The (112) face of RhPdAuIn₂ intermetallic (space group Pmc2₁) was studied in r2SCAN+rVV10, where its surface energy equals 1.32 J/m².